Calculated properties

compound & space group & method & formation energy [eV/atom] \\
\hline
calcium hafnium sulfide (CaHfS$_{3}$) & Cmcm, no. 63 & PBEsol & -1.82 \\